## Fe-Ir-Ga compound FeIr6Ga5 (No. 71), gap: HSE06
an index that was given by hand results
remark: with an index that was given by hand
mask's difference in best focus between two pitches: 11.1 nm
thickness for an optical density of 3 at 193 nm: 46 nm
contrast of the mask's dense lines: 92.0 %
film's refractive index n at 193 nm: 1.27
film's extinction coefficient k at 193 nm: 2.37

## MgTi2O4 (magnesium titanium oxide) (No. 160), gap: HSE06
an index that was given by hand results
remark: with an index that was given by hand
mask's difference in best focus between two pitches: 17.5 nm
thickness for an optical density of 3 at 193 nm: 214 nm
contrast of the mask's dense lines: 99.7 %
film's refractive index n at 193 nm: 3.03
film's extinction coefficient k at 193 nm: 0.47